{"formula": "K4IBr2Cl", "sg": "I4/mmm, No. 139", "xc": "PBEsol", "remark": "doubtful: the cell and its end members may not have kept one structure", "enthalpy of mixing ΔH_mix from the Im-3m end members K4Br3Cl and K4I3Cl [meV/atom]": 11.15}